First-principles data

[MACE-MPA-0+D3(BJ) (machine-learned potential)] monoclinic CdZn₃Se₄ (#8), under 12 GPa pressure: atomic volume = 20.9 Å^3/atom
[SevenNet-0 (machine-learned potential)] FeCoNi (I4mm), +2% biaxial strain in the (100) plane: E_strained − E_unstrained = 4.088 meV atom⁻¹, avg. in-plane stress (+ = tension) = 2.991 GPa
[GGA-PBE] orthorhombic Sc₂Mo₄Al₃C₃ (#63), under biaxial strain of -1.6% in the (001) plane: lattice constant a = 9.243 Å, cell length b = 5.299 Å, lattice parameter c = 13.70 Å, density = 5.847 g/cm³, nearest-neighbor distance averaged over all atoms = 2.252 Å, shortest Al–neighbor distance in the first coordination shell = 2.654 Å
[optB88-vdW] monoclinic PtPdTeSe₃ (#7), under biaxial strain of +1% in the (001) plane (remark: doubtful: it relaxed to a cell whose proportions differ from the given one's by over 8%): calculated lowest direct band-gap energy E_dir = 0.590 eV
[r²SCAN] tetragonal Pd₃As (#82), under biaxial strain of +1% in the (001) plane: atomic volume = 15.4 Å^3/atom
[GGA-PBEsol] monoclinic SiGe₅N₈ (#9), under biaxial strain of -1.6% in the (001) plane: E_strained − E_unstrained = 7.094 meV atom⁻¹, avg. in-plane stress (+ = tension) = -5.926 GPa
[HSE06] beta-hafnium nitride bromide (#166): calculated energy band gap = 2.80 eV
[GGA-PBE] tetragonal GeBi₂Te₄ (#119): density = 6.984 g/cm³, nearest-neighbor distance averaged over all atoms = 3.055 Å, lattice constant a = 6.230 Å, lattice parameter c = 12.26 Å, ⟨d⟩ from the Bi site to its 6 NNs = 3.133 Å; vs measured: GeBi2Te4 (hexagonal, R-3m): density 7.54 g/cm³ (experimental density)
[r2SCAN+D3(BJ)] hexagonal W₂MoReS₈ (#187), under 1.5 GPa pressure: volume change = -2.931 %
[GGA-PBEsol] cubic BaSrPb₂O₆ (#225) (remark: without LO-TO splitting): top zone-centre optical mode = 676 cm^-1
[r²SCAN] tetragonal LaCu₂Si₂ (#139), +1.5% strain applied along the [110] axis: calculated energy band gap = 0.00 eV; vs measured: unstrained LaCu2Si2 (ThCr2Si2 type, I4/mmm): band gap 0 eV (a metal, no gap)
[PET-OMAD-S (machine-learned potential)] cubic Mg₃Cu₃Bi₄ (#215) (remark: without LO-TO splitting): top zone-centre optical mode = 192 cm^-1